Computed values

crystal; symmetry; functional; result; expt.
Au2CaSi2; I4/mmm; r²SCAN; phonon-limited resistivity at 300 K along the best direction in r2SCAN 10.15 μΩ cm; -
NiTmGe2; Cmcm; r²SCAN; phonon-limited resistivity at 300 K along the best direction in r2SCAN 22.22 μΩ cm; -
ZnBa; Pnma; r²SCAN; phonon-limited resistivity at 300 K along the best direction in r2SCAN 87.13 μΩ cm; -
RhSm; Pm-3m; r²SCAN; phonon-limited resistivity at 300 K along the best direction in r2SCAN 14.73 μΩ cm; -
LaY3Se4; R-3m; r²SCAN; phonon-limited resistivity at 300 K along the best direction in r2SCAN 33.11 μΩ cm; -
Nb5Se2S2; C2/m; r²SCAN; phonon-limited resistivity at 300 K along the best direction in r2SCAN 89.13 μΩ cm; -
Sn7Ni3; Im-3m; r²SCAN; "phonon-limited resistivity at 300 K along the best direction in r2SCAN 63.38 μΩ cm; ratio of the highest to the lowest resistivity by direction in r2SCAN 1.00; phonon-limited resistivity at 77 K by Ziman's formula in r2SCAN 13.72 μΩ cm; rise of the phonon-limited resistivity with temperature at 300 K in r2SCAN 0.342 % per K; Drude lifetime of the electrons at 300 K in r2SCAN 4.7 fs; plasma energy in r2SCAN 4.07 eV"; -
fluorite-type cobalt disilicide; Fm-3m; r²SCAN; "phonon-limited resistivity at 300 K along the best direction in r2SCAN 9.01 μΩ cm; ratio of the highest to the lowest resistivity by direction in r2SCAN 1.00; phonon-limited resistivity at 77 K by Ziman's formula in r2SCAN 0.74 μΩ cm; rise of the phonon-limited resistivity with temperature at 300 K in r2SCAN 0.419 % per K; Drude lifetime of the electrons at 300 K in r2SCAN 12.6 fs; plasma energy in r2SCAN 6.55 eV"; plasma energy = 5.8 eV (optical)